{"formula": "W(CO)6 adsorbed on W(110), with half a layer of O in threefold hollows (2×1)", "case": "coverage 0.88 per nm², intact", "xc": "rev-vdW-DF2", "remark": "at best metastable, as a reacted form is lower in r2SCAN+rVV10", "shortest C-W bond length between adsorbate and surface [Å]": 2.17}
{"formula": "aniline adsorbed on bare tetragonal W2N(001), of the β-Mo2N type", "case": "coverage 0.68 per nm², intact", "xc": "vdW-DF2", "remark": "the surface is metastable, as it has a lower form", "shortest C-W bond length between adsorbate and surface [Å]": 2.33}